DFT results

## Hf<sub>2</sub>TiNbGe<sub>2</sub> [No. 115]
r2SCAN results
mean atomic volume: 18 Å³/atom

## YTiGe [No. 62]
PBEsol results
ΔH<sub>f</sub>: -0.7 eV/atom